C2 Mo1 V1 [#123] / DFT-LDA / softest optical mode frequency at q = 0 (negative if unstable) 198.6 cm⁻¹
Bi1 Pb1 Sb1 Te4 [#119] / MACE-MPA-0 (machine-learned potential) / softest optical mode frequency at q = 0 (negative if unstable) -113.2 cm⁻¹
Al5 Ga1 N6 [#157] / GGA-PBE / softest optical mode frequency at q = 0 (negative if unstable) 201.8 cm⁻¹ / ⟨ε∞⟩ 4.755 / zero-frequency electronic refractive index (directional average) 2.181 / linear birefringence (e-ray index minus o-ray index) 0.046
ordered Ga0.5Al0.5Sb [#156], +1.5% uniaxial strain along [1-100], other dimensions held / DFT-LDA / softest optical mode frequency at q = 0 (negative if unstable) 40.77 cm⁻¹
MgLa4HgSe8 [I-4] / PET-MAD-S 1.6 (machine-learned potential) / softest optical mode frequency at q = 0 (negative if unstable) -82.89 cm⁻¹
RbCsMg2F6 [P4/mmm] / PET-MAD-S 1.6 (machine-learned potential) / softest optical mode frequency at q = 0 (negative if unstable) 95.18 cm⁻¹
RuNi [P4/mmm] / DFT-LDA / softest optical mode frequency at q = 0 (negative if unstable) 185.4 cm⁻¹
Cd3 Y1 [#225], at 4 GPa / PET-OMat-S (machine-learned potential) / softest optical mode frequency at q = 0 (negative if unstable) 107.7 cm⁻¹